* slab model of the orthorhombic Pca21 HfO2 (100) surface (free-standing, 6 cation layers), c-axis polarization, 2 HF added to each side of the slab, in-plane cell area 25 Å²: r²SCAN+rVV10 (remark: the same calculation in HSE06 missed its lab check; sensitive to the arrangement of H; the k-mesh can miss a band edge) ionisation energy from the bulk band edge (mean of both faces) 7.59 eV
* slab model of the orthorhombic Pca21 Hf0.5Zr0.5O2 (001) surface (free-standing, 2 cation layers), polar axis c, Hf and Zr in alternate planes, 1×2 cell, with 1 × (O²⁻ added on the positive face and O²⁻ taken off on the negative face) per 53 Å² cell, faces named by its polarization as cut: HSE06 on r²SCAN+rVV10 geometries (remark: not checked against measurements; the film left that phase as it relaxed, and what it became depends on the search; the k-mesh can miss a band edge) ionisation energy of the positively polarised face 9.07 eV, IP (P⁻ surface) 9.07 eV, electron affinity (positive polarization face) 3.64 eV, χ (P⁻ surface) 3.64 eV, theoretical electronic band gap (counting any surface states) 5.43 eV
* a free-standing (111) film of 5 cation layers cut from monoclinic (P21/c) ZrO2, with 6 H2O taken up on each face per 49 Å² cell: one-shot HSE06 on r²SCAN+rVV10 orbitals and geometries (remark: this method missed its lab check; some molecules are loosely bound and turn easily; sensitive to the arrangement of H; the k-mesh can miss a band edge) ionisation energy from the bulk band edge (mean of both faces) 6.92 eV